Calculated properties

Compound  Space group  Method  Electronic permittivity by r2SCAN
rocksalt CaS  Fm-3m  r2SCAN meta-GGA  4.59
Ag₄BeMgSe₈Si₂  P-4  r2SCAN meta-GGA  6.50